* zinc thioaluminate in I-4, #82: DD-r²SCANH with spin-orbit coupling calculated bandgap energy 4.98 eV [measured: ZnAl2S4 (spinel, Fd-3m): band gap 3.42 eV]
* HfTeSe in P21/m, #11: r²SCAN+rVV10 shear modulus G 21 GPa, Young modulus 50 GPa
* CaSb2Te4 in R-3m, #166: r2SCAN net magnetization 0.00 μB/atom
* Ti4Ga2AlGe5 in I-4m2, interstitial Ga: r2SCAN (remark: with one Al atom pushed out of its site) relaxation volume Ω_rel of an interstitial gallium atom 22.6 Å³
* TiSnS3 in Pnma, #62: r²SCAN+rVV10 net magnetization 0.00 μB/atom
* tricalcium aluminate in I4/mmm, #139: the study of doping limits (r²SCAN, against HSE06's band edges) n-type doping limit below the conduction band minimum 0.68 eV, p-type doping limit above the VBM 0.32 eV, doping limit (lesser of n-type and p-type) 0.32 eV
* LuRh3B in Pm-3m, #221, (100) surface plane: r²SCAN+rVV10 surface energy 2.57 J/m2
* Be15MoO16 in Cm: HSE06 calculated bandgap energy 2.77 eV
* NaAu4In2 in I4/mmm, #139: r2SCAN mass per unit volume 12.08 g/cm^3, ΔE vs. competing phases 57 meV atom⁻¹, energy of cohesion 3.06 eV atom⁻¹, total density of states (TDOS) at E_F 0.31 per eV per atom
* Ba16MnHf7O32 in P4/mmm, #123: PBE0 cell volume per atom 16.4 Å³/atom
* PdIn in Pm-3m, neutral Pd vacancy: PBEsol M_tot(with vacancy) − M_tot(pristine) 0.00 μB
* zirconium germanate in P-421m, #113: HSE06 calculated bandgap energy 4.31 eV